First-principles data

Within HSE06 ΔSCF on r2SCAN+rVV10 geometries, a surface O atom (bonded to H and 2 Hf; 0.1 Å above the adsorbate-free surface's top heavy atom) beside reacted H2Se (split into HSe (on Hf) and H (on O)) on bare, unpassivated (-111) surface of the monoclinic polymorph of HfO2 (coverage 0.76 × 10¹⁴ cm⁻²) (remark: its lab check passed, but had no case like this; other products may be lower) is found to have an EB(O 1s) (adsorbate-free surface E_vac = 0, calibrated to one experimental line) of 536.96 eV and an EB(O 1s) − EB(substrate O 1s) of 1.48 eV. Within PBEsol ΔSCF on r2SCAN+rVV10 geometries, a surface O atom (bonded to H and Si, and to Al of the adsorbate; 0.1 Å above the adsorbate-free surface's top heavy atom) beside intact adsorbed Al(NEt2)3 on α-cristobalite SiO2 (101) with silanol number αOH = 4.9 nm⁻² (single silanols) (coverage 0.61 × 10¹⁴ cm⁻²) (remark: its lab check passed, but had no case like this; at best metastable, as a reacted form is lower) is found to have an EB(O 1s) (adsorbate-free surface E_vac = 0, calibrated to one experimental line) of 539.42 eV and an EB(O 1s) − EB(substrate O 1s) of 1.47 eV. Within PBEsol ΔSCF on r2SCAN+rVV10 geometries, a surface O atom (bonded to 2 Al, and to Si of the adsorbate; 0.2 Å above the adsorbate-free surface's top heavy atom) beside reacted SiMe3(NMe2) (split into C4H12NSi (on Al and O) and CH3 (on Al)) on bare amorphous Al2O3 (coverage 0.90 per nm²) (remark: its lab check passed, but had no case like this; one small patch, and a learned potential made the glass; other products may be lower) is found to have an EB(O 1s) (adsorbate-free surface E_vac = 0, calibrated to one experimental line) of 537.60 eV and an EB(O 1s) − EB(substrate O 1s) of 0.71 eV.